Calculated properties

Compound	Space group	Case	Method	Result
Y2Cu2GeSn	P3m1	-	DFT-r2SCAN	unit cell dimension a 4.384 angstrom; length of lattice vector c 7.269 angstrom
ZnCd$_{3}$S$_{4}$	P3m1, no. 156	Cu replacing Zn (Cu$_\text{Zn}$) (site 1 of 2), substituted fraction x = 1/6	DFT-r2SCAN	unit cell dimension a 4.063 angstrom; length of lattice vector c 26.66 angstrom; mean dopant-site bond length (CN = 4) 2.378 angstrom; volumetric strain based on volume per atom -0.344 %
Ga$_{2}$PdCaGe	I4mm, no. 107	-	DFT-r2SCAN	unit cell dimension a 4.110 angstrom; length of lattice vector c 11.31 angstrom
IrTa	Pmma, no. 51	Co replacing Ir (Co$_\text{Ir}$) (site 2 of 2), substituted fraction x = 1/12	DFT-r2SCAN	unit cell dimension a 13.72 angstrom; b 2.857 angstrom; length of lattice vector c 4.814 angstrom; mean dopant-site bond length (CN = 12) 2.796 angstrom; volumetric strain based on volume per atom -0.819 %
TaW2MoP4	P3m1	Zr substituting for W (site 1 of 2), 1 in 8	DFT-r2SCAN	unit cell dimension a 3.269 angstrom; length of lattice vector c 12.95 angstrom; mean dopant-site bond length (CN = 6) 2.541 angstrom; volumetric strain based on volume per atom 1.473 %
PdAgF4	C2/c	O substituting for F (2-fold site), 1 in 16	DFT-r2SCAN	unit cell dimension a 7.330 angstrom; b 10.96 angstrom; length of lattice vector c 5.494 angstrom; mean dopant-site bond length (CN = 2) 1.935 angstrom; volumetric strain based on volume per atom 0.030 %
YGaO3	C2/c	N substituting for O (site 1 of 3), 1 in 24	DFT-HSE06	unit cell dimension a 10.18 angstrom; b 9.538 angstrom; length of lattice vector c 5.635 angstrom; mean separation between the doped site and its nearest neighbour (NN) 1.881 angstrom; volumetric strain based on volume per atom 0.516 %
Ta2Te3	-	S substituting for Te (site 1 of 3) in a sheet, 1 in 18	DFT-r2SCAN	unit cell dimension a 3.562 angstrom; b 10.27 angstrom; thickness between the outermost atoms 4.171 angstrom; mean dopant-site bond length (CN = 4) 2.586 angstrom; change in the in-plane area per atom -0.933 %